formula & symmetry & case & functional & remark & E$_{surf}$ [J/m2] \\
\hline
Mn$_3$FeNi$_2$ & P4/mmm, #123 & (110) surface plane, 4.0 Å film & LDA+SOC & doubtful: it includes the strain energy of another functional's geometry & 2.7 \\